Computed values

1. Al6Re (Cmcm), 0.2 at.% excess Re: RPBE + dilute-defect thermodynamics (remark: the same calculation in r2SCAN missed its lab check on diffusion in compounds; a lower path may exist; may depend on the cell's size) effective activation energy for divacancy-mediated diffusion along the a axis at 300 °C (formation + migration) 6.45 eV